First-principles data

A Si atom (in BrSi; bonded to Br, and to 3 Ru of the surface) of reacted SiBr4 (split into BrSi (on Ru) and 3 × Br (on Ru)) on bare Ru(0001) (coverage 0.99 per nm²) was studied in r2SCAN ΔSCF on r2SCAN+rVV10 geometries (remark: its lab check passed, but had no case like this; other products may be lower), where its E_B(Si 2p3/2) (E_F = 0, calibrated to one experimental line) equals 99.25 eV.
Within ωB97M-V/SMD//B3LYP-D4, the fourth transition state in the aqueous cleavage of the Si-N bond of SiF3-NH2 (a cluster model of silicon nitride) by water (3 further explicit waters, in pure water, associative path; at this point: Si-N breaks) is found to have a Wiberg bond index of the Si–N bond to the leaving group of 0.09, an IAO atomic charge at the Si centre of 2.09 e and a leaving-nitrogen IAO charge of -0.85 e.
the polar Pca2₁ phase of Hf0.5Zr0.5O2 with 18.8 cat.% Er and compensating vacancies on 4.69% of O sites (fully relaxed Hf13Zr13Er6O61 supercell, one special quasi-random structure) was studied in r2SCAN+rVV10 (remark: the polar phase is strongly distorted; a more distorted form of the stress-free polar phase is lower), where its average clamped static dielectric constant equals 25.4, its κ along the long axis a (static, fixed strain) equals 20.7, its static relative permittivity ε_r along the b axis at constant strain equals 23.8 and its polar-axis (c) static dielectric constant, strain-clamped equals 31.6.
The reaction C (second layer) + Ge (top layer) → C (top layer) + Ge (second layer) (direct exchange between the top two layers; the two bonded atoms swap places directly, with no adatom or vacancy to help) on clean Si(001)-2×1, with its top layer of Ge (2.36 nm² cell) was studied in HSE06-D3(BJ)//r2SCAN+rVV10 (remark: not checked against measurements), where its E_a equals 2.59 eV and its energy barrier of the reverse step equals 2.46 eV.